Calculations on the reactant complex of the gas-phase reaction MoO2Br2 + cyclo[NHSiH2NHSiH2] → MoO(cyclo[NSiH2NHSiH2])(OH)Br2 (singlet; second reactant: a molecular model of a silazane ring of two Si; surface modeled: silicon nitride) with r2SCAN-D4//ωB97X-D3(BJ) (remark: not checked against measurements; a structure keeps a stray imaginary mode) yield an enthalpy change from the free reactants at 298 K of -48.4 kJ/mol.
With PW6B95-D3(BJ)//ωB97X-D3(BJ), we obtain for the reactant complex of the gas-phase ligand exchange MoH2Cp2 + BCl3 → MoHCp2Cl + BHCl2 (singlet) (remark: not checked against measurements) an enthalpy change from the free reactants at 298 K of -46.1 kJ/mol.
With PBE0-D3(BJ)//ωB97X-D3(BJ), we obtain for the reactant complex (RC) for CH3CH2OH + Si(O)(OSiH3)3 → CH2CH2OH + Si(OH)(OSiH3)3 in the gas phase (doublet; second reactant: a molecular model of a non-bridging oxygen, which is an Si-O radical; surface modeled: silica) (remark: not checked against measurements) an enthalpy change from the free reactants at 298 K of -37.0 kJ/mol.
With ωB97M-V//ωB97X-D3(BJ), we obtain for the product-side complex on the gas-phase ligand-exchange pathway from CrO2Cl2 + Zn(C2H5)2 to CrO2(C2H5)Cl + Zn(C2H5)Cl (singlet) (remark: not checked against measurements) an enthalpy change from the free reactants at 298 K of -145.6 kJ/mol.